## pristine (100) surface of TiN, reaction Ru(tmm)(CO)3 → Ru(tmm)(CO)2* + CO* (Ru(tmm)(CO)3 = tricarbonyl(trimethylenemethane)ruthenium), 1.16 nm² supercell
rev-vdW-DF2//r2SCAN+rVV10 results
remark: r2SCAN+rVV10 missed its lab check on barriers
activation energy Ea referenced to the adsorbed state: 0.74 eV
ETS − E(separated reactants): -0.30 eV